compound & space group & case & theory & remark & result \\
\hline
TiN(111) capped by 1 ML O in the next-layer N positions, with one in three O bearing H & - & acetylacetone (enol) adsorbed, 0.93 nm² cell & transition-state theory on r2SCAN+rVV10 & not checked against measurements & Arrhenius activation energy of molecular desorption (250 °C) 0.96 eV; log10 of the prefactor of molecular desorption in s⁻¹ (250 °C) 18.1; log10 of the rate constant of molecular desorption in s⁻¹ (150 °C) 6.6; log10 of the rate constant of molecular desorption in s⁻¹ (250 °C) 8.8; log10 of the rate constant of molecular desorption in s⁻¹ (350 °C) 10.3; log10 of the rate constant of molecular desorption in s⁻¹ (450 °C) 11.3 \\
amorphous Si3N4 with 4.3 NH2 and 4.3 NH per nm² & - & Mo(CO)6 adsorbed on a full inhibitor layer of HCOOH (bound by HCOOH + NH2* → CHO2* + NH3; 4.3 per nm²), 1.16 nm² cell & transition-state theory on rev-vdW-DF2//r2SCAN+rVV10 & not checked against measurements; one patch of a glass that a learned potential made; the slab has a lower form; with estimated vibrations & log10 of the rate constant of molecular desorption in s⁻¹ (150 °C) 12.2 \\
initially bare a-InGaZnO₄ after replacement of 1.7 O/nm² with Cl (2 Cl per O replaced) & - & 1.16 nm² cell & r2SCAN+rVV10 & one patch of a glass that a learned potential made & shift of the vacuum level from the unmodified surface (against the potential deep in the slab) 0.46 eV \\
BCl₃ on clean Ta(110) & - & coverage 0.81 per nm², intact & r2SCAN+rVV10 & at best metastable, as a reacted form is lower in r2SCAN+rVV10 & net Bader charge on the adsorbate -1.15 e; work function change on adsorption -0.49 eV \\
bare (0001) face of ruthenium & - & bis(cyclopentadienyl)ruthenium adsorbed on a full inhibitor layer of ethanol (bound by EtOH → C2H5O* + ½ H2; 5.7 per nm²), less one molecule per cell,, 1.57 nm² cell, gas at 10 Pa & transition-state theory on optB88-vdW//r2SCAN+rVV10 & not checked against measurements; with estimated vibrations & log10 of the equilibrium fractional coverage by the intact molecule, ignoring reactions (250 °C) -5.9 \\
a free-standing (111) film of 5 cation layers cut from monoclinic (P21/c) HfO2 & - & with 4 × (O replaced by 2 F) on each face per 49 Å² cell & r2SCAN on r2SCAN+rVV10 geometries & not checked against measurements & surface energy (mean of both faces, relative to the crystal and free HF and H2O at 0 K) -0.86 J/m2; energy relative to the bulk monoclinic (P21/c) phase and free HF and H2O at 0 K -261.4 meV per cation; energy change from the bare film (per O replaced by 2 F, taking up HF and giving off H2O, negative if favorable) -1.781 eV; magnitude of the difference between its faces' vacuum levels 0.00 eV \\
short-circuited Ru(0001)/wurtzite Al₀.₈₆Sc₀.₁₄N(0001)/Ru(0001) capacitor & - & 8 cation planes thick, ordered alloy with zigzag chains of the rarer cation, hcp Ru strained to fit the film, abrupt single-domain model, planes counted from the interface that the polarization points away from & r2SCAN+rVV10 & not checked against measurements & density of states at the Fermi level in cation plane 1 0.015 per eV per cation; density of states at the Fermi level in cation plane 2 0.0012 per eV per cation; density of states at the Fermi level in cation plane 3 0.00013 per eV per cation; density of states at the Fermi level in cation plane 4 2.9e-05 per eV per cation; density of states at the Fermi level in cation plane 5 0.00012 per eV per cation; density of states at the Fermi level in cation plane 6 0.00076 per eV per cation \\
diamond cubic Si & Fd3̄m, No. 227 & vacancy-vacancy pair (V_Si–V_Si), charge -1, spin 1/2, about Cs symmetry, nucleus: Si with 3 Si at 2.36 to 2.40 Å, 3.58 Å from the atom with the most spin, mean of 2 alike & PBEsol on HSE06 geometries & the ground state is unsure; may not be the lowest state of this charge; another electronic state than HSE06's; may be spin-contaminated; not the lowest state that a search found & net spin on the atom (in its Voronoi cell) 0.135 electrons \\
methyl-functionalized amorphous SiO₂ (model of SiOCH) with 2.8 Si-CH₃/nm² and 1.4 OH/nm² & - & reaction EtOH → OEt* + H* (by O-H scission, opening one of the surface's Si-O bonds; EtOH = ethanol), 1.45 nm² cell, gas at 10 Pa & transition-state theory on optB88-vdW//r2SCAN+rVV10 & r2SCAN+rVV10 missed its lab check on sticking probabilities; one patch of a glass that a learned potential made; the product can fall back, so it assumes a further step that takes 1 s; the slab may have a lower form & log10 of the net rate per site in s⁻¹, ignoring competing reactions (150 °C) -4.4; log10 of the net rate per site in s⁻¹, ignoring competing reactions (250 °C) -6.0; log10 of the net rate per site in s⁻¹, ignoring competing reactions (350 °C) -7.1; log10 of the net rate per site in s⁻¹, ignoring competing reactions (450 °C) -7.9 \\
amorphous oxide with a metal composition of In:Ga:Zn = 4:2:3 & - & In atom (bonded to 6 O; 3.83 Å from the defect) at interstitial H (charge -1; as H on metal; nearest metals In at 1.9 Å, In at 1.9 Å, Ga at 2.8 Å, Ga at 2.9 Å and In at 3.2 Å) & LAK on r2SCAN geometries & such values missed their lab check, which had only other elements; a learned potential made the glass; usually not the lowest form at this charge & quadrupole coupling C_Q of ¹¹⁵In -99 MHz \\
amorphous indium gallium oxide with an atomic In:Ga ratio of 1:1 & - & Ga atom (neighbours O at 1.83, 1.85, 1.86 and 1.87 Å; nearest metal Ga at 2.94 Å), defect-free, quenched sample 4 & DFT (r2SCAN) & not checked against measurements; a learned potential made the glass & initial-state Ga 1s binding-energy shift (relative to its element's mean in the defect-free film) 0.21 eV \\
Ta on the Sc sublattice at the Σ5 (210)[001] symmetric tilt GB of Cu3Au-type Al₃Sc & - & one solute atom per 1.12 nm² & DFT (r2SCAN) & not checked against measurements & segregation energy from a substitutional site in bulk Al3Sc (negative if bound) (most stable site) -0.14 eV \\